First-principles data

Within dielectric-dependent range-separated hybrid r2SCAN, single Au adatom on a freestanding 1T-SnSe$_{2}$ monolayer (remark: such values missed their lab check) is found to have a (0/+) charge transition level above the VBM of 1.48 eV, a (0/+) charge transition level below the CBM of 0.88 eV and a vacuum-referenced (+1/0) charge transition level of -5.57 eV.